According to spin-polarized r²SCAN+rVV10 on geometries relaxed without spin, a HfO$_{2}$(001) thin-film capacitor (polar Pca21 phase, VO$_{2}$-terminated SrVO$_{3}$(001) electrodes, short-circuited) (film thickness 8 cation planes, cubic perovskite SrVO$_{3}$ matched to the film, single-domain model with abrupt interfaces, polarization counted from cubic fluorite) (remark: the same calculation in HSE06 missed its lab check; the electrode is strained by up to 7.2%; an electrode reconstructed; sensitive to spin) has a p-type SBH (polarization into the interface) of 1.12 eV.